Sr₄Ca₃ (space group I4/mmm, No. 139) / hybrid DFT (HSE06) / computed band gap: 0.00 eV
Sc6Zn5Si (space group Cmmm), (010) surface, 14.0 Å film / hybrid DFT (HSE06) / computed band gap: 0.00 eV